| Formula | Symmetry | Case | Method | Remark | Energy of substitution [eV] |
|---|---|---|---|---|---|
| TaNbRu6 | I4/mmm | hafnium on the tantalum site, site fraction 1/4 | hybrid DFT (HSE06) | - | 0.16 |
| Sc2CrIr5B2 | P4/mbm | vanadium on the chromium site, site fraction 1/4 | N12 | doubtful: it includes the strain energy of another functional's geometry | -1.01 |
| CrPd3Au2 | P2/m | silver on the palladium site (next to 6 Au, 2 Cr and 4 Pd), site fraction 1/12 | DFT (r2SCAN) | - | 0.11 |
| MgBeSi2As4 | I-4 | antimony on the silicon site (site 2 of 2), site fraction 1/16 | DFT (r2SCAN) | doubtful | 1.37 |